Crystal, Case, Theory, Remark, Result
a-In–Ga–Zn–O with cation ratio In:Ga:Zn = 1:3:6, "Zn atom (with a share of the trapped electrons; neighbours O at 2.00, 2.02 and 2.05 Å; nearest metal Zn at 2.53 Å; 1.69 Å from the defect) at an O vacancy (charge 0; the missing O was bonded to 1 Ga and 3 Zn; nearest metals Zn at 1.7 Å, Zn at 1.7 Å, Zn at 1.9 Å, Ga at 2.1 Å and Ga at 3.3 Å)", LAK on r2SCAN geometries, such values missed their lab check; a learned potential made the glass, ⁶⁷Zn C_Q -13.3 MHz; asymmetry parameter η of the electric field gradient tensor 0.66
amorphous In-Zn oxide (In:Zn = 1:2), "Zn atom (bonded to 4 O; 3.44 Å from the defect) at an O vacancy (charge +2; the missing O was bonded to 2 In and 1 Zn; nearest metals In at 2.1 Å, Zn at 2.2 Å, In at 2.3 Å, Zn at 2.6 Å and Zn at 3.2 Å)", LAK on r2SCAN geometries, such values missed their lab check; a learned potential made the glass, ⁶⁷Zn C_Q 23.8 MHz
a-In–Ga–Zn–O with cation ratio In:Ga:Zn = 5:1:6, "Zn atom (bonded to 5 O; to 4 O without the defect; 2.43 Å from the defect) at an O vacancy holding one H (charge -1; as H on metal; the missing O was bonded to 4 In; nearest metals In at 1.5 Å, In at 2.1 Å, In at 2.2 Å, In at 2.5 Å and Zn at 3.7 Å)", HSE06 on r2SCAN geometries, "such values missed their lab check; a learned potential made the glass; it may ionize in a larger cell; metals trap two of the electrons, and in HSE06 such forms are almost never as stable as charge +1", ⁶⁷Zn C_Q -24.4 MHz
amorphous indium-zinc oxide (1:5 In:Zn), "Zn atom (neighbours O at 1.93, 1.98, 2.02 and 2.40 Å; nearest metal Zn at 2.98 Å; 2.41 Å from the defect) at interstitial H (charge +1; as a hydroxyl; nearest metals Zn at 2.3 Å, Zn at 2.4 Å, Zn at 2.5 Å, Zn at 2.6 Å and Zn at 3.1 Å)", HSE06 on r2SCAN geometries, such values missed their lab check; a learned potential made the glass, ⁶⁷Zn C_Q 32.2 MHz; asymmetry parameter η of the electric field gradient tensor 0.67
a-In–Ga–Zn–O with cation ratio In:Ga:Zn = 2:1:3, "Zn atom (bonded to 4 O; 3.86 Å from the defect) at an O vacancy holding two H (charge 0; as two H on metals; the missing O was bonded to 3 In and 1 Zn; nearest metals In at 2.0 Å, In at 2.1 Å, Zn at 2.5 Å, In at 2.6 Å and Zn at 3.2 Å)", HSE06 on r2SCAN geometries, such values missed their lab check; a learned potential made the glass, ⁶⁷Zn C_Q 23.8 MHz
amorphous indium-zinc oxide (2:1 In:Zn), "Zn atom (bonded to 3 O; to 4 O without the defect; 2.43 Å from the defect) at interstitial H (charge -1; as a hydroxyl; nearest metals Zn at 2.4 Å, Zn at 2.6 Å, In at 2.7 Å, In at 2.8 Å and In at 2.8 Å)", LAK on r2SCAN geometries, "such values missed their lab check; a learned potential made the glass; it may ionize in a larger cell; metals trap two of the electrons, and in HSE06 such forms are almost never as stable as charge +1; the sign means little, as η is near 1", ⁶⁷Zn C_Q 12.5 MHz
a-In–Ga–Zn–O with cation ratio In:Ga:Zn = 1:1:4, "Zn atom (bonded to 5 O; 3.47 Å from the defect) at interstitial H (charge -1; as a hydroxyl; nearest metals Zn at 2.5 Å, In at 2.6 Å, Zn at 2.9 Å, In at 2.9 Å and Zn at 3.4 Å)", LAK on r2SCAN geometries, "such values missed their lab check; a learned potential made the glass; metals trap two of the electrons, and in HSE06 such forms are almost never as stable as charge +1; includes a lasting rearrangement of the glass", ⁶⁷Zn C_Q -18.1 MHz
amorphous gallium-zinc oxide (1:5 Ga:Zn), "Zn atom (bonded to 4 O; 2.60 Å from the defect) at interstitial H (charge +1; as a hydroxyl; nearest metals Zn at 2.4 Å, Ga at 2.5 Å, Zn at 2.6 Å, Zn at 2.6 Å and Zn at 2.8 Å)", HSE06 on r2SCAN geometries, such values missed their lab check; a learned potential made the glass; includes a lasting rearrangement of the glass, ⁶⁷Zn C_Q 37.2 MHz
amorphous gallium-zinc oxide (1:1 Ga:Zn), "Zn atom (bonded to 4 O at 1.88 to 2.06 Å), no defects, quench #8", HSE06 on r2SCAN geometries, "such values missed their lab check; a learned potential made the glass; the sign means little, as η is near 1", ⁶⁷Zn C_Q -29.3 MHz
amorphous gallium-zinc oxide (1:2 Ga:Zn), "Zn atom (bonded to 4 O; 2.58 Å from the defect) at interstitial H (charge -1; as a hydroxyl; nearest metals Zn at 2.2 Å, Zn at 2.4 Å, Zn at 2.4 Å, Zn at 2.5 Å and Zn at 2.6 Å)", HSE06 on r2SCAN geometries, "such values missed their lab check; a learned potential made the glass; metals trap two of the electrons, and in HSE06 such forms are almost never as stable as charge +1; includes a lasting rearrangement of the glass", ⁶⁷Zn C_Q -19.6 MHz
a-In–Ga–Zn–O with cation ratio In:Ga:Zn = 5:1:3, "Zn atom (bonded to 4 O; 2.48 Å from the defect) at interstitial H (charge -1; as H on metal; nearest metals Zn at 1.7 Å, In at 1.9 Å, Zn at 2.5 Å, Ga at 2.9 Å and In at 3.2 Å)", HSE06 on r2SCAN geometries, such values missed their lab check; a learned potential made the glass; usually not the lowest form at this charge, ⁶⁷Zn C_Q -24.9 MHz
amorphous gallium-zinc oxide (2:1 Ga:Zn), "Zn atom (bonded to 4 O; 3.21 Å from the defect) at interstitial H (charge -1; as a hydroxyl; nearest metals Ga at 2.4 Å, Zn at 2.5 Å, Zn at 3.1 Å, Ga at 3.1 Å and Zn at 3.2 Å)", r2SCAN, such values missed their lab check; a learned potential made the glass; it may ionize in a larger cell; metals trap two of the electrons, ⁶⁷Zn C_Q 20.7 MHz; asymmetry parameter η of the electric field gradient tensor 0.48